Calculated properties

| Compound | Case | Functional | Remark | H binding energy, E_F at the valence band top of GaN, reference interstitial H 5.3 Å into GaN, positive when bound [eV] | Energy gained by moving H from an interstitial site 5.3 Å into GaN to the bound site, E_F at the gap centre of GaN [eV] | Binding energy of H (positive for bound) referenced to the H interstitial 5.3 Å deep in GaN, E_F at the conduction-band minimum of GaN [eV] |
|---|---|---|---|---|---|---|
| an N dangling bond (backed by three Ga) with added H near the interface of Si3N4 on GaN(1-100) | 0.8 Å into the GaN from interface 1 | HSE06 | one site in one model; a lower structure may be missing; not checked against measurements | 0.87 | 3.45 | 2.62 |